[r2SCAN+U] BaMn₂Ru₄O₁₁ (Cc): crystallographic density D_x = 6.55 g/cm³, E_hull (compound itself excluded from the hull) = 27 meV per atom
[r2SCAN+rVV10] Cs₂Te₃ (Cmc2₁): crystallographic density D_x = 4.83 g/cm³, E_hull (compound itself excluded from the hull) = -15 meV per atom, E_coh per atom = 2.74 eV/atom
[r2SCAN, with independent particles] BaCa₂Ge₄ (Immm): film k at 365 nm = 2.25, film RI at 365 nm = 2.82
[r2SCAN+rVV10] B1 yttrium bismuthide: modulus of elasticity in shear = 37 GPa, E-modulus = 93 GPa